Compound & System & Method & Remark & Result \\
\hline
CaHfO3 (perovskite) & (001) film at +2% biaxial strain, space group P21/m, pseudocubic axes a ≤ b, single domain at 0 K and fixed strain & LDA & not checked against measurements & effective dielectric constant perpendicular to the film plane over a ±1 MV/cm field range 22.1; out-of-plane induced polarization at 1 MV/cm 1.87 μC/cm2; out-of-plane energy storage density at 1 MV/cm 0.93 J/cm³ \\
TiO2 (rutile) & (001) film at 0% biaxial strain, space group P42/mnm, the ideal rutile cell's axes a ≤ b, single domain at 0 K and fixed strain & LDA & the same calculation in r2SCAN+rVV10 missed its lab check; undoped rutile TiO2 comes out much too soft & effective dielectric constant perpendicular to the film plane over a ±1 MV/cm field range 272; out-of-plane induced polarization at 1 MV/cm 23.99 μC/cm2; out-of-plane energy storage density at 1 MV/cm 10.85 J/cm³ \\
anatase TiO2 with 1 Sc for Ti and 1 interstitial H in 8 formula units & lowest arrangement found, stress-free, space group Cm, the ideal anatase cell's axes a ≤ b, single domain at 0 K and fixed strain & r2SCAN+rVV10 with PBEsol's Born charges and ε∞ & this method missed its lab check & a-axis relative permittivity between −1 and +1 MV/cm 53.3; induced polarization along the a axis at 1 MV/cm for the stiffer field polarity 4.54 μC/cm2; energy storage density (ESD) at 1 MV/cm in the stiffer of the ±a directions 2.23 J/cm³; induced dipole moment per unit volume along a at 1 MV/cm (softer bias polarity) 4.73 μC/cm2; energy storage density (ESD) at 1 MV/cm in the softer of the ±a directions 2.36 J/cm³ \\
Mg-substituted rutile TiO2 (8-f.u. supercell, 1 Mg_Ti, 1 oxygen vacancy) & lowest arrangement found, (110) film at -2% biaxial strain, space group Cm, the ideal rutile cell's axes a ≤ b, single domain at 0 K and fixed strain & LDA & the same calculation in r2SCAN+rVV10 missed its lab check; for one orientation of the dopants; the cell is polar, so this may be a frozen ferroelectric's response; undoped rutile TiO2 comes out much too soft & effective dielectric constant perpendicular to the film plane over a ±1 MV/cm field range 70.9; polarisation response to a 1 MV/cm field normal to the film, in the less polarisable sense 5.45 μC/cm2; dielectric energy storage density under 1 MV/cm perpendicular to the film for the stiffer field sign 2.64 J/cm³ \\
coherent rutile TiO2/SiO2 multilayer with periodic (001) stacking & 3 and 3 cation planes in turn, stress-free, space group Amm2, the ideal rutile cell's axes a ≤ b, single domain at 0 K and fixed strain & GGA-PBEsol & the same calculation in r2SCAN+rVV10 missed its lab check; the cell is polar, so this may be a frozen ferroelectric's response; undoped rutile TiO2 comes out much too soft & out-of-plane ε_r between E = ±1 MV/cm 22.6; ΔP_⊥ at an out-of-plane field of 1 MV/cm 1.91 μC/cm2; stored energy density at an out-of-plane field of 1 MV/cm 0.96 J/cm³ \\
B1 MgO with 1 substitutional Be on the Mg sublattice per 16-formula-unit supercell & (111) film clamped to the lattice of TiN, space group Cm, pseudocubic axes a ≤ b ≤ c, single domain at 0 K and fixed strain & LDA & not checked against measurements; r2SCAN+rVV10 misses the rise in permittivity seen in real (Be,Mg)O films & effective dielectric constant perpendicular to the film plane over a ±1 MV/cm field range 9.92; polarisation response to a 1 MV/cm field normal to the film, in the less polarisable sense 0.79 μC/cm2; dielectric energy storage density under 1 MV/cm perpendicular to the film for the stiffer field sign 0.39 J/cm³ \\
Hf-substituted anatase TiO2 (1 Hf on Ti sites per 8 formula units) & (101) film at -2% biaxial strain, space group Cm, the ideal anatase cell's axes, single domain at 0 K and fixed strain & LDA & the same calculation in r2SCAN+rVV10 missed its lab check & effective dielectric constant perpendicular to the film plane over a ±1 MV/cm field range 61.5; polarisation response to a 1 MV/cm field normal to the film, in the less polarisable sense 5.03 μC/cm2; dielectric energy storage density under 1 MV/cm perpendicular to the film for the stiffer field sign 2.46 J/cm³ \\
8-formula-unit perovskite SrTiO3 cell containing 1 La and 1 Li in place of Sr atoms & lowest arrangement found, stress-free, space group Amm2, pseudocubic axes a ≤ b ≤ c, single domain at 0 K and fixed strain & LDA & the same calculation in r2SCAN+rVV10 missed its lab check; the cell is polar, so this may be a frozen ferroelectric's response; omits the quantum motion that keeps real SrTiO3 non-polar & a-axis relative permittivity between −1 and +1 MV/cm 114; field-induced polarization along a at 1 MV/cm 10.02 μC/cm2; stored energy density at 1 MV/cm along a 4.77 J/cm³ \\